First-principles data

compound  space group  method  cell volume per atom [Å³ per atom]
Ta8Ni3Pt  I4_122, tetragonal  EAM (force field)  16.0